DFT results

Crystal, Symmetry, System, Functional, Remark, Substitution energy [eV]
cubic K2Sn2O3, I2_13, "Bi_Sn center, 1 out of 8", PBEsol, -, 1.84
monoclinic CuAl3, C2/m, "Sn_Al center (next to 9 Al and 3 Cu), 1 out of 27", PET-OMAD-S (machine-learned potential), -, 0.65
Ga3AsSb2, P3m1, "S substituting for Sb (site 2 of 2), 1 in 8", PET-MAD-S 1.6 (machine-learned potential), -, -0.22
NaPd3O4, Pm-3n, "Pb substituting for Na, 1 in 4", PBE, doubtful, 1.01